Formula, Space group, Case, Functional, Remark, Result
monoclinic HfO2, P21/c, "Zr on Hf's site next to a vacancy of O, on the O site with 3 Hf neighbours at a mean 2.08 Å, net spin 0 μB at charge +2 and 1 μB at charge +1", r2SCAN, -, mass-weighted displacement ΔQ between charge states +2 and +1 3.18 amu^½ Å; maximum ionic displacement between the +2 and +1 charge states 0.20 Å
gaseous CH, -, name: methylidyne, binary-encounter-Bethe (BEB) theory on Hartree-Fock orbitals with an ωB97M-V threshold, not checked against measurements, electron energy E_max at peak ionization cross section 70 eV
clean AlN(10-10) surface, -, "reaction Si (adatom) + Al (top layer) → Si (top layer) + Al (adatom) (an adatom's exchange into the top layer), in-plane supercell area 1.23 nm²", RPBE//r2SCAN+rVV10, not checked against measurements, activation energy E_a 1.58 eV; reverse barrier 1.43 eV
three-layer WSe2/MoSe2/WSe2 vdW heterostack with stacking order AbA-BcB-AbA, -, "atomic planes listed from the bottom, A/B/C for anions, layers strained to share one in-plane unit cell", rev-vdW-DF2, not checked against measurements, unit-cell parameter 3.297 Å; areal binding energy per interlayer interface 22.60 meV Å⁻²; potential step (top vacuum minus bottom vacuum) 0.0 mV; OOP 2D polarization (positive when pointing up) 0.000 pC/m
"F-terminated Si(100)-(2×1), one F per dimer atom", -, "etch step (*Si)SiF3 + *Ge-F → *Si + *Ge + SiF4(g) (SiF4 leaving, with a neighbour's F; once the site has reacted with 2 F2; Ge in place of one of the site's Si neighbours), 1.18 nm² slab cell", rev-vdW-DF2//r2SCAN+rVV10, r2SCAN+rVV10 missed its lab check on barriers, energy barrier 0.65 eV; reverse activation energy from the adsorbed products 1.17 eV
molecule of N2 occupying an interstice in an amorphous oxide of In and Zn in the atomic ratio 5:1, -, "located by a void, where at net charge 0 it sits as N2 in molecular form, one N free of metal bonds and the other forming a 2.61 Å In–N bond, electron chemical potential at the CBM, referred to gaseous N2", HSE06 (relaxed in HSE06), a learned potential made the glass; not checked against measurements; without dispersion; one site in one model, formation energy in charge state 0 1.24 eV
TiSi, No. 62, "unsupported nanowire of diameter 0.76 nm with its axis along [100], made, longitudinal transport at 300 K, one 20-atom Ti10Si10 unit per period", RPBE on rescaled r2SCAN geometries, not checked against measurements; functionals differ widely on its moments, "ballistic conductance G_b 1.85 G₀; ballistic conductance per unit cross-sectional area 0.310 ×10¹⁵ S/m²; ballistic G/A as a fraction of the bulk value 1.28; conductivity ratio σ/σ_bulk assuming equal, constant relaxation times 0.687; relative contribution of the majority spin channel to the total ballistic conductance 55 %"
gas-phase reaction YCl3(PH3) → YCl3 + PH3, -, -, a collision-limit estimate on r2SCAN-D4//PBE0-D3(BJ), not checked against measurements, upper limit of log10 k∞ (k∞ in s⁻¹) at 200 °C 7.8; upper limit of log10 k∞ (k∞ in s⁻¹) at 300 °C 9.3; upper limit of log10 k∞ (k∞ in s⁻¹) at 400 °C 10.4